O substituting for N at the Σ13 (510)[001] symmetric tilt grain boundary in rock-salt TiN (substitutional at the most open N site, one solute per 0.91 nm²) was studied in DFT (r2SCAN) (remark: not checked against measurements), where its segregation energy from a substitutional site in bulk TiN (negative if bound) equals -0.28 eV.